First-principles data

Task: estimate the r2SCAN meta-GGA result for platinous sulfide (PtS) (P42/m).
Answer: magnetic moment 0.00 μB per atom

Task: estimate the HSE06 with spin-orbit coupling result for half-Heusler MgLiSb.
Answer: calculated band gap E_g 1.44 eV

Task: estimate the DD-r²SCANH with spin-orbit coupling result for Sr6BiAlB6O18 (R-3).
Answer: E_g^dir − E_g (DD-r2SCANH) 0.07 eV

Task: estimate the NEVPT2 result for bixbyite gallium sesquioxide.
Answer: position of the Cr³⁺ ⁴T_2 absorption band 2.236 eV and Cr³⁺ ⁴T1(F) band energy 3.27 eV